Simulation summary

Formula; Space group; Functional; R(450 nm) [%]; R(550 nm) [%]; R(633 nm) [%]; R(650 nm) [%]
SrIrIn3; P21/m, no. 11; DFT-r2SCAN; 48; 55; 56; 57